[AM05] ScRu2P2 (I4/mmm): density of states within about 0.2 eV of the Fermi level = 0.397 states/eV per atom
[HSE06 hybrid DFT] Ag₃HfS₄ (P4̄3m, No. 215) (remark: without LO-TO splitting): top optical phonon = 377 cm-1
[HSE06 hybrid DFT] Mo4C (I41/amd): calculated band gap = 0.00 eV
[r2SCAN meta-GGA] In₃AuBa (I4mm, No. 107): volume = 27.9 Å³/atom
[DFT (PBEsol)] YSc3Ga2N6 (P2/m): mean electron mass = 0.20 m_e
[mBEEF] AlSc₃N₄ (I4/mmm, No. 139), -0.5% biaxial strain parallel to (001): calculated band gap = 0.93 eV
[r2SCAN meta-GGA] Ta2Ni2Ga (Cmmm): density of states within about 0.2 eV of the Fermi level = 0.598 states/eV per atom, Drude plasma energy (mean over directions) = 4.711 eV, resistivity times mean free path, ρλ (mean over directions) = 10.57 10⁻¹⁶ Ω m²
[DFT (PBEsol)] WY₆O₁₂ (R3̄, No. 148), -3% biaxial strain parallel to (112̄0): static permittivity = 21.7